crystal, space group, case, method, first-step weight loss due to N2 release [%]
Ti4N5, I4/m, "species: N2, start: crystal", r2SCAN meta-GGA, 5.4